DFT results

DFT-r2SCAN gives Ru2HgTlO8 in C2/m an electron effective mass of 2.70 m_e.
r²SCAN+rVV10 gives K2BaCdP2 in Pmc21 an electron effective mass of 0.20 m_e.